We ran DFT (r2SCAN) on a Pt8Ge(411) slab [I4/mmm] and found that its surface energy per unit area is 1.7 J/m2.